[r²SCAN on HSE06 geometries] monoclinic HfO2 (space group P21/c), Mg on Hf's site next to interstitial Li, charge 0, spin 1/2, about C1 symmetry, nucleus: Hf with 7 O at 2.03 to 2.23 Å, 2.18 Å from the atom with the most spin (remark: this charge is never the stable one): net spin on the atom (in its Voronoi cell) = -0.013 electrons